First-principles data

Within DFT-HSE06, an O vacancy in a stack of amorphous HfO2 between W(110) electrodes (4.1 Å from the electrode's outer plane at interface 1, in the amorphous HfO2, at a site bonded to 4 Hf, 8.8×10¹³ per cm²) (remark: one site in one model; includes a wider rearrangement of the stack; not checked against measurements) is found to have a formation energy with EF at the electrode Fermi level, relative to O2 molecules of 4.96 eV, a gettering energy of this site's O into interior interstitial sites of the electrode (negative = favorable) of 5.47 eV and a ΔE_seg of O from this site to the nearer interface (negative = favourable) of 0.59 eV.
Within r²SCAN on r²SCAN+rVV10 geometries, a surface O atom (bonded to H and Si, and to Al of the adsorbate; donating an H bond to O; 0.1 Å below the adsorbate-free surface's top heavy atom) beside intact adsorbed AlMeCl2 on amorphous SiO2 with 4.1 OH per nm² (coverage 0.69 per nm²) (remark: one small patch, and a learned potential made the glass; the surface is metastable, as it has a lower form) is found to have a ground-state q_Bader(O) of -1.58 e and an O Bader charge (core-hole state, incl. hole charge) of -0.92 e.